Simulation summary

Q: What does r2SCAN (on a learned potential's structures, which DFT didn't relax again where its forces were small, with any size correction from that potential's own relaxations) give for copper titanium oxide (Cu2TiO3) [Pccm, No. 49] (ion: O, by: vacancy, directions: 1)?
A: The O vacancy migration barrier along the lowest-energy path is 0.07 eV.

Q: What does r2SCAN (on a learned potential's structures, which DFT didn't relax again where its forces were small, with any size correction from that potential's own relaxations) give for wolframite-type MgWO4 [P2/c] (ion: O, by: vacancy, directions: 1)?
A: The O vacancy migration barrier along the lowest-energy path is 1.08 eV.

Q: What does r2SCAN (on a learned potential's structures, which DFT didn't relax again where its forces were small, with any size correction from that potential's own relaxations) give for magnesia (MgO) [Fm-3m, No. 225]?
A: The O vacancy migration barrier along the lowest-energy path is 2.25 eV.

Q: What does r2SCAN+U (on a learned potential's structures, which DFT didn't relax again where its forces were small, with any size correction from that potential's own relaxations) give for calcium vanadium oxide (Ca6VO8) [Fm-3m, No. 225] (remark: here with no correction for the supercell's size)?
A: The O vacancy migration barrier along the lowest-energy path is 1.82 eV.

Q: What does r2SCAN (on a learned potential's structures, which DFT didn't relax again where its forces were small, with any size correction from that potential's own relaxations) give for Bi2GeO5 [Cmc21] (ion: O, by: vacancy, directions: 1)?
A: The O vacancy migration barrier along the lowest-energy path is 0.65 eV.

Q: What does r2SCAN (on a learned potential's structures, which DFT didn't relax again where its forces were small, with any size correction from that potential's own relaxations) give for bismuth metasilicate (Bi2SiO5) [Cmc21, No. 36] (ion: O, by: vacancy, directions: 1) (remark: here with no correction for the supercell's size)?
A: The O vacancy migration barrier along the lowest-energy path is 0.59 eV.

Task: estimate the r2SCAN+D4 (on a learned potential's structures, which DFT didn't relax again where its forces were small, with any size correction from that potential's own relaxations) result for Sb(TeO3)Cl [Pnma] (remark: here with no correction for the supercell's size).
Answer: O vacancy migration barrier along the lowest-energy path 0.66 eV

Q: What does r2SCAN (on a learned potential's structures, which DFT didn't relax again where its forces were small, with any size correction from that potential's own relaxations) give for lanthanum magnesium oxide (La2MgO4) [I4/mmm, No. 139] (ion: O, by: vacancy, directions: 1) (remark: here with no correction for the supercell's size)?
A: The O vacancy migration barrier along the lowest-energy path is 0.25 eV.

Q: What does PBEsol (on a learned potential's structures, which DFT didn't relax again where its forces were small, with any size correction from that potential's own relaxations) give for ilmenite cadmium titanium oxide (ion: O, by: vacancy, directions: 1)?
A: The O vacancy migration barrier along the lowest-energy path is 0.77 eV.